First-principles data

Compound; Symmetry; System; Functional; Lattice thermal conductivity κ_L of an individual 100 nm crystallite along the a axis [W/m-K]; Intragranular κ_lat along the b axis (grain size 100 nm) [W/m-K]; κ_L along c in a single 100 nm grain [W/m-K]
SrMgH4; Cmc21; at 300 K; DFT (r2SCAN); 4.0; 1.3; 1.9
DyTiO3Cl; C2/m; calculated at 600 K; DFT (r2SCAN); 1.9; 2.8; 1.1
Ti2Ru3Sb2; R3m; calculated at 300 K; DFT (r2SCAN); 7.7; 7.7; 5.5
MgSeO3; Pnma; calculated at 300 K; DFT (r2SCAN); 4.5; 4.8; 4.6